{"formula": "ZrGeSiO6", "sg": "P312", "xc": "r2SCAN", "calculated band gap [eV]": 4.1}
{"formula": "Y3RuSb4", "sg": "Pmc21", "xc": "r2SCAN+rVV10", "calculated band gap [eV]": 0.0}
{"formula": "strontium silicofluoride (SrSiF6)", "sg": "R-3, No. 148", "xc": "HSE06", "calculated band gap [eV]": 9.9}
{"formula": "Ni4AgZn4Al", "sg": "P4/mmm, No. 123", "xc": "HSE06", "calculated band gap [eV]": 0.0}
{"formula": "Pd3Sc2S6", "sg": "P63/mmc, No. 194", "xc": "rev-vdW-DF2", "calculated band gap [eV]": 0.5}
{"formula": "SiB2CS2", "sg": "R3m, No. 160", "xc": "r2SCAN+rVV10", "calculated band gap [eV]": 1.9}
{"formula": "VCo4H5", "sg": "I4/m, No. 87", "xc": "PBEsol", "calculated band gap [eV]": 0.0}
{"formula": "CsNdHgPo3", "sg": "Cmcm, No. 63", "xc": "r2SCAN+rVV10", "remark": "4f levels left out", "calculated band gap [eV]": 0.6}
{"formula": "double perovskite La2NiRuO6", "xc": "HSE06", "calculated band gap [eV]": 1.6}
{"formula": "Sc4Ni2C", "sg": "Fd-3m", "xc": "PBEsol", "calculated band gap [eV]": 0.0}
{"formula": "BaBiMnFeO5", "sg": "P4/nmm, No. 129", "xc": "r2SCAN+U", "calculated band gap [eV]": 1.6}
{"formula": "CmPS3", "sg": "R-3c, No. 167", "xc": "r2SCAN+rVV10", "calculated band gap [eV]": 0.0}
{"formula": "CsBi2VO6", "sg": "Pca21, No. 29", "xc": "G0W0 with spin-orbit coupling", "calculated band gap [eV]": 4.0}
{"formula": "rhodium diantimonide (RhSb2)", "sg": "Pnnm, No. 58", "xc": "r2SCAN+rVV10", "calculated band gap [eV]": 0.0}
{"formula": "Cs2PbSn", "sg": "C2/c, No. 15", "xc": "r2SCAN+rVV10", "calculated band gap [eV]": 1.2}
{"formula": "AgSbTeSe", "sg": "R3m, No. 160", "xc": "HSE06", "calculated band gap [eV]": 0.1}
{"formula": "Pb2PoS", "sg": "P63/mmc, No. 194", "xc": "r2SCAN", "remark": "without spin-orbit coupling", "calculated band gap [eV]": 0.1}
{"formula": "Ca3Y2Bi3", "sg": "P63/mcm, No. 193", "xc": "HSE06", "calculated band gap [eV]": 0.0}
{"formula": "SiB2O5", "sg": "Ama2", "xc": "HSE06", "calculated band gap [eV]": 7.7}
{"formula": "Sr2TeO5", "sg": "C2/c, No. 15", "xc": "r2SCAN", "calculated band gap [eV]": 2.7}
{"formula": "SrFe2TeO6", "sg": "Cmc21, No. 36", "xc": "r2SCAN", "calculated band gap [eV]": 2.0}
{"formula": "SrSnGeO5", "sg": "C2/c, No. 15", "xc": "r2SCAN", "calculated band gap [eV]": 3.3}
{"formula": "MgVSiO4", "sg": "P4122", "xc": "HSE06", "calculated band gap [eV]": 4.0}
{"formula": "Mg3MoN4", "sg": "P63mc, No. 186", "xc": "HSE06", "calculated band gap [eV]": 4.3}